Relaxed structures from a DFT study of interstitial H near the interface of amorphous Al2O3 on ZnO(11-20)

They can include metastable forms and reference structures, such as a clean host or a free molecule. Learned potentials proposed many of the starting structures, and made any amorphous part.

A periodic cell (Al50HO139Zn64, charge -1), relaxed in r2SCAN:
254
Lattice="11.2082 0 0 0 10.4233 0 0 0 24.4161" pbc="T T T"
Zn 7.53 2.732 0.267
O 3.941 7.188 0.508
O 9.682 1.764 0.596
Zn 3.833 5.191 0.627
O 7.566 10.086 0.58
Zn 9.557 10.231 0.596
O 7.55 4.653 0.687
O 3.787 2.11 0.846
Zn 1.871 2.654 0.798
O 1.87 4.653 0.764
O 9.479 7.315 0.85
Zn 1.995 7.941 0.797
Zn 7.642 7.967 0.816
O 1.993 9.846 0.777
Zn 3.737 0.103 0.942
Zn 9.306 5.284 0.958
O 6.734 2.115 2.175
Zn 4.839 7.835 2.247
Zn 1.039 0.005 2.34
Zn 6.734 0.158 2.299
Zn 10.355 2.551 2.266
O 4.738 4.672 2.282
Zn 6.645 5.234 2.258
O 6.697 7.232 2.346
O 4.885 9.824 2.322
O 10.387 9.803 2.337
O 1.047 1.995 2.386
Zn 4.89 2.708 2.403
O 10.416 4.549 2.372
Zn 10.495 7.85 2.446
Zn 1.042 5.262 2.49
O 1.138 7.212 2.452
O 3.907 1.968 3.926
O 9.481 1.988 3.927
Zn 7.621 2.643 3.856
O 7.602 4.615 3.904
O 3.912 7.221 3.863
O 2.032 9.814 3.947
O 7.617 9.811 3.878
Zn 9.479 0.009 3.965
Zn 2.04 2.607 3.984
O 2.028 4.586 4.018
Zn 3.885 5.25 3.966
Zn 9.473 5.194 4.014
O 9.522 7.171 4.006
Zn 7.657 7.827 3.96
Zn 3.905 10.407 3.962
Zn 2.052 7.844 4.083
O 6.733 1.952 5.495
O 4.845 4.521 5.513
Zn 6.691 5.199 5.545
Zn 4.866 7.788 5.511
O 4.853 9.767 5.546
Zn 1.067 10.421 5.55
Zn 6.72 10.395 5.546
O 1.088 1.975 5.569
Zn 4.857 2.553 5.559
Zn 10.435 2.593 5.551
O 10.445 4.57 5.598
O 6.735 7.172 5.555
Zn 10.465 7.78 5.64
O 10.421 9.76 5.552
Zn 1.11 5.207 5.67
O 1.142 7.188 5.7
O 3.988 7.025 7.046
Zn 7.67 2.56 7.126
O 7.635 4.537 7.139
O 7.676 9.737 7.13
O 2.003 9.824 7.125
O 3.928 1.914 7.157
O 9.531 1.909 7.166
Zn 2.049 2.507 7.211
O 2.04 4.483 7.232
Zn 3.913 5.095 7.17
Zn 9.508 5.15 7.243
O 9.473 7.126 7.209
Zn 7.604 7.763 7.22
Zn 3.898 10.342 7.189
Zn 9.54 10.35 7.221
Zn 2.126 7.789 7.361
Zn 6.682 5.159 8.749
O 6.789 1.911 8.763
Zn 4.903 2.488 8.767
Zn 10.471 2.471 8.8
O 10.426 4.441 8.833
O 4.845 4.465 8.795
O 6.648 7.137 8.841
Zn 10.426 7.721 8.822
Zn 4.727 7.774 8.778
H 3.009 8.379 8.785
O 10.46 9.704 8.843
O 4.946 9.8 8.755
Zn 1.136 10.323 8.814
Zn 6.797 10.351 8.784
O 1.141 1.895 8.851
Zn 1.1 5.057 8.873
O 1.006 6.999 8.899
O 7.658 4.484 10.31
Zn 2.16 7.76 10.334
Zn 3.889 10.311 10.329
O 9.585 1.801 10.441
O 3.995 1.887 10.393
Zn 7.736 2.507 10.358
Zn 3.922 5.065 10.422
O 9.502 7.048 10.432
Zn 7.638 7.687 10.444
O 7.721 9.654 10.362
Zn 2.119 2.47 10.464
O 2.05 4.456 10.49
Zn 9.541 5.059 10.482
O 4.016 7.002 10.514
O 1.999 9.763 10.471
Zn 9.594 10.225 10.553
O 4.926 9.712 11.918
O 6.807 1.812 12.026
Zn 10.633 2.365 11.991
Zn 4.896 2.454 12.049
Zn 6.81 5.069 11.989
Zn 10.492 7.582 12.04
Zn 6.817 10.202 12.038
O 10.539 4.341 12.074
O 4.922 4.465 12.093
Zn 4.89 7.714 12.086
O 1.298 1.789 12.15
Zn 1.182 5.093 12.186
O 1.241 7.141 12.207
O 10.509 9.569 12.227
Zn 1.178 10.229 12.19
O 6.747 7.043 12.257
O 8.027 4.118 13.119
O 9.254 6.508 13.226
O 8.055 9.26 13.203
O 2.663 9.403 13.238
O 9.314 1.529 13.42
O 3.73 1.597 13.38
Al 7.763 2.435 13.412
O 2.478 4.175 13.397
O 3.768 6.765 13.45
Al 4.156 10.309 13.494
Al 9.678 4.812 13.644
Al 4.03 5.006 13.577
Al 7.871 7.551 13.584
Al 2.294 7.739 13.565
Al 2.176 2.405 13.71
Al 9.587 9.936 13.903
O 0.588 2.865 14.382
O 0.217 5.524 14.359
O 5.521 9.98 14.477
O 11.102 0.255 14.614
Al 10.402 1.944 14.849
O 6.793 2.004 14.813
O 4.919 4.221 14.87
O 9.927 8.346 14.854
O 9.525 3.705 15.088
Al 11.125 7.059 15.13
O 1.35 8.1 15.081
Al 1.289 4.338 15.317
O 7.516 7.324 15.338
Al 6.789 0.268 15.377
O 8.553 10.399 15.523
O 2.727 5.545 15.744
Al 0.99 9.838 15.712
O 2.425 0.341 15.777
O 2.519 2.987 15.817
Al 6.164 3.226 15.946
Al 3.784 4.158 16.273
O 6.872 4.863 16.259
O 4.972 7.72 16.338
Al 8.968 7.802 16.284
Al 6.299 6.532 16.432
O 10.143 1.822 16.619
O 10.296 6.653 16.642
Al 9.967 3.579 16.793
Al 3.161 1.518 16.871
O 0.361 4.366 16.9
O 4.668 2.696 16.953
Al 3.432 6.753 16.984
O 6.339 0.083 17.069
Al 9.449 0.193 17.091
O 11.086 9.735 17.218
O 7.287 2.757 17.355
O 4.553 5.389 17.482
Al 5.024 9.145 17.62
O 1.721 6.838 17.747
O 8.698 8.8 17.689
O 3.955 0.096 17.887
Al 7.424 4.583 17.922
Al 0.177 5.922 17.986
O 7.196 6.587 18.012
Al 7.02 1.273 18.228
O 9.192 4.444 18.162
O 3.87 7.917 18.413
O 2.148 1.625 18.456
O 8.672 0.747 18.629
O 2.773 4.183 18.886
Al 7.579 8.094 18.878
Al 11.101 9.048 18.87
Al 4.503 4.505 19.042
Al 1.317 3.077 19.111
O 10.678 7.326 19.136
O 6.138 9.112 19.148
Al 2.83 0.166 19.21
O 6.261 4.183 19.242
Al 2.357 7.68 19.159
O 1.628 9.271 19.324
O 10.862 2.408 19.381
O 0.383 4.777 19.425
Al 9.963 3.97 19.759
O 6.283 1.492 19.921
Al 9.678 1.28 20.091
O 10.383 9.967 20.207
O 8.639 2.794 20.322
Al 5.72 10.272 20.444
Al 6.965 3.148 20.529
O 2.185 6.67 20.504
O 8.149 7.743 20.505
Al 2.319 4.833 20.68
Al 9.797 6.974 20.654
O 3.917 10.326 20.672
O 4.189 4.752 20.791
O 1.762 3.068 20.887
O 9.466 5.248 20.925
O 6.872 4.4 21.816
O 11.032 7.642 21.781
O 6.644 9.674 21.834
O 1.381 0.191 22.038
O 10.138 1.2 21.982
Al 10.878 9.958 21.968
Al 5.281 5.104 22.111
O 5.456 6.865 22.144
Al 7.102 7.807 22.119
Al 1.648 1.997 22.218
Al 1.605 7.119 22.159
O 1.828 5.296 22.38
Al 3.137 10.138 22.351
Al 8.64 4.963 22.528
O 2.932 8.299 22.539
O 3.302 1.604 22.727
O 8.474 6.814 22.797
O 8.781 3.317 23.119
Al 10.12 2.292 23.383
Al 4.578 7.948 23.408
O 10.165 9.245 23.445
O 0.675 2.792 23.51
O 4.622 4.197 23.508
O 6.128 1.601 23.619
O 10.3 5.344 23.61
Al 10.228 7.384 23.564
O 4.519 9.836 23.575
Al 6.362 10.19 23.602
Al 4.558 2.421 23.675
Al 0.844 5.112 23.79
O 6.39 8.273 23.807
O 0.879 7.016 23.931

A periodic cell (Al50HO139Zn64, charge -1), relaxed in r2SCAN:
254
Lattice="11.2082 0 0 0 10.4233 0 0 0 24.4161" pbc="T T T"
Zn 7.504 2.726 0.257
O 3.934 7.181 0.513
O 9.692 1.746 0.606
Zn 3.824 5.183 0.622
O 7.563 10.077 0.564
Zn 9.556 10.217 0.589
O 7.537 4.639 0.694
O 3.78 2.1 0.85
Zn 1.864 2.64 0.803
O 1.867 4.637 0.763
O 9.477 7.295 0.845
Zn 1.988 7.936 0.765
Zn 7.645 7.947 0.782
O 1.987 9.838 0.799
Zn 3.734 0.092 0.929
Zn 9.298 5.263 0.946
O 6.728 2.115 2.172
Zn 4.828 7.837 2.247
Zn 6.734 0.159 2.273
Zn 10.352 2.549 2.264
O 4.727 4.674 2.287
Zn 6.633 5.237 2.253
O 6.681 7.232 2.309
O 4.88 9.828 2.324
O 10.387 9.796 2.338
Zn 1.035 0.005 2.355
O 1.044 1.992 2.401
Zn 4.884 2.711 2.397
O 10.412 4.546 2.369
O 1.138 7.207 2.429
Zn 10.498 7.842 2.422
Zn 1.038 5.256 2.477
Zn 7.62 2.655 3.845
O 3.915 1.995 3.944
O 9.479 1.995 3.932
O 7.59 4.624 3.9
O 3.92 7.236 3.89
Zn 7.641 7.846 3.897
O 7.622 9.831 3.861
Zn 3.915 0.011 3.956
Zn 9.488 0.019 3.959
Zn 2.039 2.602 3.992
O 2.031 4.58 4.005
Zn 9.462 5.199 3.999
Zn 3.879 5.263 3.962
O 9.5 7.179 3.978
Zn 2.064 7.868 4.023
O 2.039 9.838 3.973
Zn 6.713 0.019 5.506
O 6.718 1.995 5.489
Zn 6.699 5.219 5.546
O 6.704 7.191 5.476
O 4.853 9.795 5.548
Zn 1.103 0.004 5.598
O 1.103 1.979 5.601
Zn 4.851 2.618 5.572
Zn 10.44 2.598 5.55
O 4.824 4.595 5.551
O 10.442 4.574 5.579
Zn 1.097 5.205 5.635
O 1.125 7.183 5.607
Zn 4.849 7.817 5.552
Zn 10.471 7.814 5.57
O 10.446 9.793 5.555
Zn 7.695 7.824 7.047
Zn 7.665 2.573 7.13
O 7.656 4.543 7.12
O 7.672 9.799 7.091
O 9.537 1.949 7.176
O 3.923 1.953 7.166
Zn 2.056 2.583 7.224
O 2.041 4.559 7.227
Zn 3.907 5.198 7.199
Zn 9.514 5.179 7.224
O 3.913 7.172 7.155
O 9.547 7.159 7.167
Zn 2.056 7.794 7.243
O 2.05 9.773 7.187
Zn 3.922 10.394 7.181
Zn 9.538 10.396 7.213
O 6.726 7.137 8.558
Zn 6.74 10.37 8.744
O 1.144 1.948 8.849
O 6.756 1.926 8.756
Zn 10.47 2.54 8.808
Zn 4.89 2.563 8.783
O 4.847 4.539 8.792
O 10.453 4.516 8.821
Zn 6.721 5.184 8.751
O 1.136 7.123 8.85
Zn 4.881 7.749 8.807
Zn 10.488 7.766 8.789
O 4.876 9.736 8.758
O 10.474 9.744 8.816
Zn 1.125 10.391 8.819
Zn 1.115 5.14 8.88
Zn 7.675 7.718 10.227
O 7.635 4.507 10.33
O 7.73 9.691 10.283
O 9.572 1.849 10.426
O 3.981 1.885 10.372
Zn 7.699 2.536 10.38
Zn 3.929 5.147 10.435
O 3.94 7.123 10.412
O 9.537 7.079 10.353
O 2.042 9.707 10.386
Zn 3.918 10.313 10.384
Zn 2.131 2.543 10.468
O 2.046 4.532 10.49
Zn 9.51 5.083 10.478
Zn 2.081 7.735 10.471
Zn 9.582 10.275 10.518
H 6.494 7.035 11.053
O 4.938 9.65 11.932
O 6.779 1.745 12.005
Zn 10.624 2.388 11.988
Zn 4.89 2.464 12.041
O 10.531 4.364 12.048
O 4.895 4.451 12.039
Zn 6.83 10.124 12.006
O 1.291 1.786 12.107
Zn 6.81 5.194 12.065
Zn 4.995 7.612 12.113
Zn 10.343 7.601 12.073
Zn 1.166 10.233 12.116
Zn 1.173 5.114 12.236
O 1.118 7.184 12.199
O 10.482 9.595 12.179
O 8.033 4.037 13.036
O 9.113 6.482 13.19
O 8.026 9.158 13.2
O 2.625 9.425 13.187
O 3.724 1.571 13.345
O 3.601 6.725 13.313
O 6.295 6.671 13.27
O 9.286 1.476 13.416
Al 7.734 2.381 13.382
O 2.489 4.162 13.395
Al 2.232 7.767 13.522
Al 4.151 10.282 13.487
Al 9.619 4.804 13.6
Al 4.063 5.029 13.556
Al 2.182 2.395 13.697
Al 7.747 7.485 13.77
Al 9.577 9.906 13.87
O 0.576 2.861 14.334
O 0.202 5.532 14.321
O 5.491 9.969 14.507
O 11.087 0.253 14.594
Al 10.394 1.943 14.815
O 6.812 1.965 14.821
O 4.906 4.164 14.843
O 9.991 8.326 14.792
O 9.508 3.711 15.049
Al 11.169 7.047 15.138
O 1.378 8.105 15.082
Al 1.292 4.337 15.28
Al 6.781 0.23 15.394
O 7.621 7.441 15.549
O 8.556 10.3 15.564
O 2.732 5.533 15.721
Al 0.985 9.838 15.683
O 2.421 0.338 15.752
O 2.495 2.971 15.802
Al 6.157 3.221 15.922
Al 3.777 4.134 16.246
O 6.861 4.873 16.248
Al 9.1 7.955 16.329
Al 6.354 6.56 16.438
O 4.981 7.693 16.36
O 10.129 1.849 16.584
O 10.351 6.71 16.657
Al 9.942 3.609 16.753
Al 3.155 1.502 16.859
O 4.655 2.666 16.933
O 0.337 4.382 16.851
Al 3.44 6.723 16.986
O 6.343 0.056 17.088
Al 9.465 0.257 17.098
O 11.063 9.735 17.185
O 7.264 2.758 17.342
O 4.514 5.339 17.489
Al 5.013 9.115 17.628
O 1.73 6.793 17.739
O 8.799 8.78 17.841
O 3.942 0.072 17.875
Al 7.391 4.588 17.925
Al 0.186 5.901 17.978
O 9.17 4.432 18.148
O 7.141 6.54 18.088
Al 7.001 1.276 18.222
O 2.129 1.596 18.444
O 3.844 7.908 18.419
O 8.664 0.779 18.618
Al 11.014 9.02 18.844
O 2.752 4.141 18.911
Al 7.571 8.051 18.909
Al 4.481 4.469 19.043
Al 1.303 3.039 19.124
Al 2.319 7.662 19.147
Al 2.798 0.124 19.185
O 6.237 4.143 19.246
O 10.7 7.282 19.155
O 6.129 9.077 19.156
O 1.571 9.249 19.294
O 10.846 2.377 19.383
O 0.366 4.739 19.403
Al 9.946 3.947 19.741
O 6.27 1.467 19.921
Al 9.659 1.265 20.101
O 10.349 9.948 20.214
O 8.625 2.779 20.335
Al 5.7 10.247 20.433
Al 6.948 3.124 20.53
O 2.168 6.649 20.499
O 8.148 7.713 20.536
Al 2.31 4.808 20.677
Al 9.798 6.94 20.651
O 3.891 10.297 20.658
O 4.176 4.728 20.796
O 1.734 3.045 20.9
O 9.46 5.218 20.926
O 6.86 4.376 21.82
O 11.017 7.61 21.789
O 6.627 9.656 21.828
O 1.366 0.165 22.045
O 10.132 1.187 21.994
Al 10.861 9.94 21.965
Al 5.27 5.085 22.109
O 5.444 6.844 22.15
Al 7.093 7.782 22.121
Al 1.628 1.971 22.225
Al 1.594 7.093 22.151
Al 3.124 10.117 22.337
O 1.825 5.274 22.379
Al 8.623 4.937 22.521
O 2.918 8.278 22.544
O 3.286 1.583 22.73
O 8.451 6.778 22.824
O 8.764 3.297 23.134
Al 10.112 2.279 23.391
Al 4.567 7.932 23.404
O 10.155 9.221 23.444
O 0.668 2.781 23.521
O 4.613 4.182 23.512
O 6.11 1.586 23.619
O 10.295 5.316 23.608
Al 10.22 7.356 23.558
O 4.504 9.82 23.57
Al 6.35 10.176 23.589
Al 4.541 2.406 23.671
Al 0.838 5.082 23.785
O 6.376 8.264 23.802
O 0.87 6.989 23.929

A periodic cell (Al50HO139Zn64, net moment 1 μB), relaxed in r2SCAN:
254
Lattice="11.2082 0 0 0 10.4233 0 0 0 24.4161" pbc="T T T"
Zn 7.528 2.705 0.264
O 3.932 7.165 0.513
O 9.645 1.741 0.588
Zn 3.815 5.165 0.637
O 7.552 10.065 0.593
Zn 9.544 10.208 0.602
O 7.535 4.63 0.67
Zn 1.853 2.625 0.8
O 1.854 4.628 0.761
O 9.457 7.294 0.844
Zn 1.988 7.922 0.79
Zn 7.622 7.953 0.834
O 1.988 9.824 0.793
O 3.773 2.083 0.855
Zn 3.733 0.077 0.962
Zn 9.289 5.265 0.953
O 6.714 2.09 2.174
Zn 6.627 5.198 2.243
Zn 6.721 0.136 2.308
Zn 10.332 2.517 2.257
O 4.72 4.643 2.292
O 6.67 7.196 2.348
Zn 4.817 7.802 2.264
O 10.382 9.769 2.338
O 1.024 1.96 2.386
Zn 4.871 2.678 2.416
O 10.395 4.515 2.362
O 1.116 7.175 2.428
Zn 10.473 7.815 2.44
O 4.872 9.792 2.351
Zn 1.032 10.396 2.358
Zn 1.021 5.223 2.484
O 9.455 1.945 3.917
Zn 7.598 2.609 3.853
O 7.569 4.58 3.904
O 3.902 7.188 3.902
O 7.606 9.772 3.885
O 3.898 1.944 3.958
Zn 2.021 2.553 3.976
O 2.016 4.532 4.004
Zn 3.864 5.212 3.967
Zn 9.443 5.152 3.994
O 9.474 7.131 3.989
Zn 2.04 7.82 4.027
Zn 7.61 7.787 3.965
O 2.034 9.789 3.98
Zn 3.909 10.384 3.987
Zn 9.473 10.393 3.96
O 6.69 1.923 5.496
Zn 10.416 2.539 5.527
Zn 6.67 5.16 5.538
Zn 4.826 7.766 5.548
Zn 6.704 10.369 5.527
O 1.079 1.917 5.584
Zn 4.827 2.546 5.589
O 4.802 4.524 5.563
O 10.418 4.515 5.579
Zn 1.071 5.153 5.617
O 1.09 7.131 5.612
O 6.684 7.136 5.582
Zn 10.426 7.752 5.591
O 4.832 9.743 5.609
O 10.445 9.731 5.553
Zn 1.099 10.365 5.602
Zn 7.624 2.519 7.115
O 7.621 4.491 7.137
O 7.682 9.693 7.103
O 3.899 1.895 7.219
O 9.489 1.887 7.153
Zn 2.028 2.537 7.176
O 2.01 4.51 7.23
Zn 3.882 5.103 7.195
Zn 9.489 5.117 7.206
O 3.887 7.088 7.154
O 9.502 7.094 7.205
Zn 2.026 7.737 7.223
Zn 7.636 7.718 7.194
O 2.043 9.717 7.229
Zn 9.541 10.335 7.187
Zn 3.889 10.354 7.217
Zn 10.425 2.501 8.749
Zn 6.689 5.079 8.747
O 4.994 9.596 8.744
Zn 6.884 10.325 8.746
O 1.096 1.903 8.803
O 6.705 1.859 8.765
Zn 4.839 2.478 8.839
O 4.811 4.468 8.835
O 10.427 4.473 8.829
Zn 1.071 5.145 8.834
O 6.735 7.056 8.846
Zn 4.85 7.57 8.765
Zn 10.434 7.728 8.8
O 10.447 9.702 8.832
Zn 1.094 10.351 8.822
O 1.099 7.119 8.861
H 4.936 9.648 9.746
Zn 7.66 2.483 10.344
Zn 2.031 2.62 10.332
O 7.638 4.452 10.337
O 9.515 1.809 10.38
O 3.894 7.043 10.393
O 9.536 7.046 10.423
Zn 2.071 7.749 10.423
Zn 7.661 7.688 10.448
O 7.733 9.645 10.359
O 3.895 1.976 10.514
O 1.971 4.57 10.498
Zn 3.879 5.077 10.455
Zn 9.507 5.062 10.46
O 1.899 9.713 10.496
Zn 9.569 10.243 10.51
Zn 3.508 0.154 11.096
O 5.049 9.556 11.405
Zn 10.493 2.417 11.916
O 1.171 1.813 11.99
O 6.759 1.825 12.047
Zn 6.784 5.079 11.996
Zn 4.858 7.735 11.996
Zn 6.736 10.211 12.018
O 10.49 4.371 12.092
O 4.881 4.527 12.132
Zn 10.422 7.603 12.063
Zn 4.89 2.517 12.161
Zn 1.1 5.19 12.21
O 6.718 7.052 12.243
O 1.196 7.226 12.247
O 10.392 9.582 12.244
Zn 1.003 10.239 12.215
O 7.988 4.137 13.154
O 9.207 6.541 13.25
O 2.679 9.508 13.188
O 2.448 4.243 13.335
O 7.938 9.316 13.282
O 9.305 1.549 13.418
O 3.562 1.662 13.394
Al 7.743 2.445 13.415
Al 2.032 2.529 13.397
O 3.76 6.834 13.399
Al 2.308 7.82 13.542
Al 3.986 5.073 13.638
Al 7.806 7.576 13.581
Al 9.634 4.844 13.659
Al 9.532 9.967 13.924
Al 3.696 0.115 14.246
O 0.637 2.869 14.385
O 0.221 5.547 14.358
O 5.338 10.105 14.485
O 11.133 0.287 14.578
O 6.779 1.996 14.806
Al 10.41 1.983 14.832
O 9.952 8.388 14.848
O 4.885 4.19 14.87
O 9.54 3.706 15.078
Al 11.149 7.088 15.131
O 1.381 8.159 15.071
Al 6.744 0.252 15.343
O 7.511 7.363 15.345
Al 1.287 4.335 15.367
O 8.537 10.419 15.529
O 2.559 0.312 15.675
O 2.768 5.558 15.671
Al 0.976 9.862 15.708
Al 6.165 3.227 15.938
O 2.439 3.041 16.076
Al 3.783 4.15 16.309
O 6.846 4.879 16.257
O 4.963 7.722 16.33
Al 8.98 7.831 16.273
Al 6.311 6.557 16.434
O 10.158 1.829 16.597
O 10.306 6.694 16.631
Al 9.942 3.582 16.802
O 4.693 2.658 16.929
O 0.306 4.41 16.886
O 6.32 0.072 17.049
Al 3.164 1.578 16.961
Al 3.437 6.748 16.979
Al 9.444 0.215 17.094
O 11.121 9.771 17.204
O 7.295 2.765 17.337
O 4.523 5.375 17.502
Al 5.021 9.141 17.643
O 1.726 6.812 17.724
O 8.733 8.819 17.691
O 3.91 0.077 17.871
Al 7.407 4.59 17.924
Al 0.159 5.924 17.992
O 7.194 6.611 18.008
Al 7.006 1.278 18.213
O 9.172 4.458 18.161
O 3.865 7.907 18.413
O 2.123 1.586 18.491
O 8.659 0.761 18.617
O 2.778 4.15 18.925
Al 7.594 8.114 18.879
Al 11.09 9.04 18.861
Al 1.306 3.065 19.14
Al 4.495 4.523 19.085
O 10.674 7.316 19.13
O 6.141 9.123 19.144
Al 2.82 0.129 19.241
O 6.25 4.181 19.24
Al 2.349 7.648 19.156
O 1.619 9.238 19.312
O 10.846 2.402 19.362
O 0.374 4.763 19.413
Al 9.953 3.967 19.757
O 6.271 1.49 19.907
Al 9.67 1.276 20.096
O 10.373 9.962 20.185
O 8.629 2.79 20.312
Al 6.959 3.145 20.535
O 2.177 6.644 20.502
O 8.151 7.75 20.499
Al 5.727 10.273 20.458
Al 2.322 4.81 20.713
Al 9.79 6.972 20.662
O 3.921 10.303 20.674
O 4.187 4.746 20.825
O 1.737 3.053 20.909
O 9.465 5.243 20.92
O 6.871 4.394 21.817
O 11.034 7.661 21.767
O 6.646 9.665 21.839
O 1.378 0.161 22.021
O 10.132 1.177 21.968
Al 10.87 9.925 21.957
Al 5.286 5.091 22.143
O 5.456 6.853 22.148
Al 7.099 7.798 22.124
Al 1.635 1.964 22.23
Al 1.598 7.11 22.159
O 1.819 5.288 22.392
Al 3.135 10.118 22.363
Al 8.646 4.949 22.529
O 2.931 8.28 22.539
O 3.294 1.579 22.73
O 8.483 6.808 22.777
O 8.78 3.298 23.101
Al 10.107 2.262 23.378
Al 4.576 7.929 23.417
O 10.149 9.234 23.442
O 0.661 2.745 23.52
O 4.618 4.173 23.523
O 6.12 1.581 23.617
O 10.289 5.331 23.604
Al 10.211 7.379 23.567
O 4.514 9.815 23.587
Al 6.356 10.173 23.612
Al 4.549 2.397 23.686
Al 0.83 5.112 23.799
O 6.389 8.256 23.808
O 0.86 7.01 23.923
